First-principles data

compound; symmetry; case; method; remark; result
RaSr2WO6; R3m; -; r2SCAN; -; "mass per unit volume 7.04 g/cm3; energy relative to the most stable decomposition products 71 meV atom⁻¹; cohesive energy 5.90 eV per atom"
Dy₃TiBi₅; P6₃/mcm, hexagonal; compare: mixture; LDA; 4f levels left out; "V_LDA 25.38 Å3/atom; LDA formation energy -0.696 eV per atom"
potassium tetrafluoroiodate (KIF₄); C2/m, monoclinic; -; PBE0; -; volume 21 Å3/atom
Mg(HSO4)2·2H2O; P-1; -; r2SCAN+D3; -; E_f -1.5 eV per atom